First-principles data

According to DFT (r2SCAN), a neutral F vacancy in HgMnF6 (R-3) (32-atom cell) has a total spin magnetic moment of the cell of 13 Bohr magnetons and a largest local magnetic moment (spin contribution) of 3.328 Bohr magnetons. According to r2SCAN+D3(BJ), a neutral tin vacancy defect (v_Sn) in hexagonal CGe2Sn (#187) (32-atom host supercell) (remark: doubtful: the moment doesn't fit the electron count, so bands are partly filled on this k-mesh) has a total spin magnetic moment of the cell of 1.394 Bohr magnetons and a largest local magnetic moment (spin contribution) of 0.304 Bohr magnetons. At the BLYP level, a neutral potassium interstitial (K_i) in monoclinic Cr2GaKO8 (#12) (36-atom host supercell) shows a total spin magnetic moment of the cell of 1 Bohr magnetons and a largest local magnetic moment (spin contribution) of 0.247 Bohr magnetons. According to DFT-LDA, a neutral As vacancy (site 2 of 4) in Ga6Al2As7Sb (Pmm2) (32-atom cell) (remark: doubtful) has a total spin magnetic moment of the cell of 0.000 Bohr magnetons and a largest local magnetic moment (spin contribution) of 0.000 Bohr magnetons. At the AK13 level, carbon incorporated on the oxygen sublattice (C_O) (next to 3 Al) in CaTi2O4-type Al2MgO4 (2.5% C doping) shows a total spin magnetic moment of the cell of 1.998 Bohr magnetons and a largest local magnetic moment (spin contribution) of 0.809 Bohr magnetons. According to DFT (r2SCAN), a neutral fluorine vacancy defect (v_F) in monoclinic BrCsF2Sn (#8) (35-atom host supercell) has a total spin magnetic moment of the cell of 0.998 Bohr magnetons and a largest local magnetic moment (spin contribution) of 0.330 Bohr magnetons. At the DFT (r2SCAN) level, sulfur incorporated on the oxygen sublattice (S_O) (site 2 of 2) in rhombohedral BaNi2O8V2 (#148) (substituted fraction x = 1/32) shows a total spin magnetic moment of the cell of 0.000 Bohr magnetons and a largest local magnetic moment (spin contribution) of 1.627 Bohr magnetons. According to DFT (r2SCAN), nickel incorporated on the cadmium sublattice (Ni_Cd) in zincblende CdTe (substituted fraction x = 1/16) has a total spin magnetic moment of the cell of 2 Bohr magnetons and a largest local magnetic moment (spin contribution) of 1.163 Bohr magnetons. According to DFT (PBEsol), copper incorporated on the cadmium sublattice (Cu_Cd) (site 2 of 2) in orthorhombic BeCd3O4 (#31) (substituted fraction x = 1/12) has a total spin magnetic moment of the cell of 1.022 Bohr magnetons and a largest local magnetic moment (spin contribution) of 0.572 Bohr magnetons. At the DFT (PBEsol) level, Ta substituting for Nb in ZrNbMn2 (Fm-3m) (1 in 8) (remark: doubtful) shows a total spin magnetic moment of the cell of 3.135 Bohr magnetons. At the r2SCAN+rVV10 level, Sb substituting for Sn (site 2 of 2) in Sn2PtS3Se3 (P3m1) (1 in 8) (remark: doubtful: the moment doesn't fit the electron count, so bands are partly filled on this k-mesh) shows a total spin magnetic moment of the cell of 0.556 Bohr magnetons and a largest local magnetic moment (spin contribution) of 0.085 Bohr magnetons. At the HSE06+D3(BJ) level, mercury incorporated on the indium sublattice (Hg_In) in β-InSe (substituted fraction x = 1/16) (remark: doubtful) shows a total spin magnetic moment of the cell of 0.500 Bohr magnetons and a largest local magnetic moment (spin contribution) of 0.047 Bohr magnetons. At the r2SCAN+D3(BJ)-ATM level, Lu substituting for Zr (site 2 of 2) in CaZrGeO5 (P-1) (1 in 4) shows a total spin magnetic moment of the cell of 1 Bohr magnetons and a largest local magnetic moment (spin contribution) of 0.271 Bohr magnetons. At the r2SCAN+D3(BJ)-ATM level, selenium incorporated on the chlorine sublattice (Se_Cl) in monoclinic Cl2Cs2F4Hf (#12) (substituted fraction x = 1/8) (remark: doubtful: it relaxed to a cell whose proportions differ from the given one's by over 8%) shows a total spin magnetic moment of the cell of 1 Bohr magnetons and a largest local magnetic moment (spin contribution) of 0.669 Bohr magnetons. According to DFT (r2SCAN), a neutral Fe vacancy in CaFeOSe (Pnma) (32-atom cell) has a total spin magnetic moment of the cell of 4 Bohr magnetons and a largest local magnetic moment (spin contribution) of 3.592 Bohr magnetons. At the DFT (r2SCAN) level, nitrogen incorporated on the oxygen sublattice (N_O) (5-fold site) in cubic Ca6O8Ti (#225) (6.25% N doping) shows a total spin magnetic moment of the cell of 0.999 Bohr magnetons. At the HSE12s level, neutral antisite cobalt on the scandium sublattice (Co_Sc) in hexagonal Al3CoSc2 (#194) (36-atom host supercell) (remark: doubtful) shows a total spin magnetic moment of the cell of 7.613 Bohr magnetons. At the optB88-vdW level, a neutral In-on-Sb antisite in Sr2InSbO6 (P21/c) (40-atom cell) (remark: doubtful: the moment doesn't fit the electron count, so bands are partly filled on this k-mesh) shows a total spin magnetic moment of the cell of 1.812 Bohr magnetons and a largest local magnetic moment (spin contribution) of 0.167 Bohr magnetons. According to MS0, a neutral As vacancy in CsNa2As (Pmmn) (32-atom cell) has a total spin magnetic moment of the cell of 1 Bohr magnetons and a largest local magnetic moment (spin contribution) of 0.019 Bohr magnetons. At the LAK level, cobalt incorporated on the titanium sublattice (Co_Ti) in half-Heusler GePtTi (#216) (substituted fraction x = 1/8) shows a total spin magnetic moment of the cell of 5 Bohr magnetons and a largest local magnetic moment (spin contribution) of 2.569 Bohr magnetons. According to DFT (PBEsol), sodium incorporated on the lanthanum sublattice (Na_La) (site 1 of 2) in bixbyite La2O3 (substituted fraction x = 1/16) (remark: doubtful) has a total spin magnetic moment of the cell of 1.505 Bohr magnetons and a largest local magnetic moment (spin contribution) of 0.113 Bohr magnetons. At the MS-PBEl level, a neutral oxygen vacancy defect (v_O) (site 1 of 2) in monoclinic CrHO2 (#9) (32-atom host supercell) shows a total spin magnetic moment of the cell of 0.000 Bohr magnetons and a largest local magnetic moment (spin contribution) of 2.828 Bohr magnetons. At the LDA (VWN) level, Mn substituting for Pt in PtN2 (Pa-3) (25% Mn) shows a total spin magnetic moment of the cell of 3 Bohr magnetons and a largest local magnetic moment (spin contribution) of 2.844 Bohr magnetons. At the DFT-LDA level, manganese incorporated on the germanium sublattice (Mn_Ge) in hexagonal GeSb4Te7 (substituted fraction x = 1/4) shows a total spin magnetic moment of the cell of 5 Bohr magnetons and a largest local magnetic moment (spin contribution) of 4.332 Bohr magnetons. According to WC, strontium incorporated on the potassium sublattice (Sr_K) (8-fold site) in orthorhombic K2P3 (#70) (substituted fraction x = 1/16) (remark: doubtful) has a total spin magnetic moment of the cell of 0.051 Bohr magnetons and a largest local magnetic moment (spin contribution) of 0.004 Bohr magnetons. According to hybrid DFT (HSE06), iron incorporated on the platinum sublattice (Fe_Pt) in tetragonal In5PtZr (#123) (substituted fraction x = 1/4) (remark: doubtful) has a total spin magnetic moment of the cell of 1.908 Bohr magnetons. According to DFT (PBEsol), cerium incorporated on the calcium sublattice (Ce_Ca) in cotunnite-type CaF2 (substituted fraction x = 1/8) has a total spin magnetic moment of the cell of 1.941 Bohr magnetons and a largest local magnetic moment (spin contribution) of 1.359 Bohr magnetons. According to r2SCAN+D3(BJ), Re substituting for Ta in Ta2O5 (Cmmm) (1 in 8) has a total spin magnetic moment of the cell of 2 Bohr magnetons. According to BLYP, Mn substituting for Cu in Ni2CuAl3 (P4/mmm) (1 in 4) (remark: doubtful) has a total spin magnetic moment of the cell of 1.857 Bohr magnetons. According to r2SCAN+D3(BJ), palladium incorporated on the silver sublattice (Pd_Ag) in chalcopyrite AgAlSe2 (substituted fraction x = 1/10) has a total spin magnetic moment of the cell of 1 Bohr magnetons and a largest local magnetic moment (spin contribution) of 0.584 Bohr magnetons. According to DFT (r2SCAN), a neutral oxygen vacancy defect (v_O) in trigonal MnO6RaTe (#149) (27-atom host supercell) has a total spin magnetic moment of the cell of 9 Bohr magnetons. According to SOGGA, Cd substituting for Ag in Rb5AgO2Te (P4/mmm) (1 in 4) has a total spin magnetic moment of the cell of 0.924 Bohr magnetons and a largest local magnetic moment (spin contribution) of 0.048 Bohr magnetons.